[r2SCAN meta-GGA] cassiterite (SnO2), Mo_{Sn} center, q = +2: nearest-neighbor Mo–O distance (4 O atoms) = 1.92 Å, Mo–O stretching force constant for the 4 nearest O neighbors = 7.9 eV/Å², interatomic distance r between Mo and its 5th–6th closest O atoms = 1.95 Å, Mo–O stretching force constant for the 5th to 6th nearest O atoms = 5.5 eV/Å²